AlVC₂ (P6₃mc, No. 186), (101̄0) slab, slab thickness = 8.6 Å | DFT-PBEsol | E_vac − E_CBM 5.12 eV
IrCoNiCu (Pmm2, No. 25), (110) slab, slab thickness = 8.5 Å | PET-OMat-S (machine-learned potential) | γ_surf 1.92 J/m^2
CaF2-type NiSi₂, (111) slab, slab thickness = 6.3 Å | PET-OMat-S (machine-learned potential) | γ_surf 1.14 J/m^2
ZnCd₃TeSe₃ (R3m, No. 160) | PET-OMat-S (machine-learned potential) | polycrystalline shear modulus in the Voigt-Reuss-Hill approximation 17.07 GPa | Hill Young's modulus EH 45.28 GPa | max. Γ phonon freq. (computed cell) 173.4 1/cm | mixing energy relative to ZnCd₃Te₄ and ZnCd₃Se₄ in the P4̄3m structure 10.82 meV per atom
TaMoN₂ (P3̄m1, No. 164), carbon incorporated on the nitrogen sublattice, 25% C doping | DFT (LDA) | near-Fermi-level density of states (DOS, window half-width ≈ 0.4 eV) 0.326 states/eV per atom
PbBi (P21/m), (010) surface, 9.0 Å film | DFT-PBEsol | average nearest-neighbor distance ⟨dNN⟩ 3.136 Å | slab thickness between the outermost nuclei 6.608 Å | smallest interatomic separation 3.047 Å
WMo₂Si₆ (C222, No. 21), (001) slab, slab thickness = 13.2 Å | DFT-HSE06 (remark: doubtful: the step to a band edge, which was taken from another method's bands, may not hold here) | calculated bandgap 0.00 eV
MnP-type NiSi (Pnma, No. 62), (001) slab, slab thickness = 5.5 Å | DFT-PBEsol | average nearest-neighbor distance ⟨dNN⟩ 2.228 Å | slab thickness between the outermost nuclei 4.005 Å | smallest interatomic separation 2.208 Å